{"compound": "BCl3 adsorbed on bare bixbyite In2O3(111)", "system": "coverage 0.56 per nm², intact", "method": "RPBE-D3//r2SCAN+rVV10", "remark": "not checked against measurements; at best metastable, as a reacted form is lower in r2SCAN+rVV10", "binding energy to the surface (negative if bound) [eV]": -1.91}